Formula; Space group; Functional; Refractive index (589 nm, 44° from c); Refractive index nb at 589 nm; Refractive index at 589 nm in a direction 41° from the a axis
UBr2Cl2; C2/m; r2SCAN+rVV10 shifted to the HSE06 gap; 1.88; 1.92; 2.05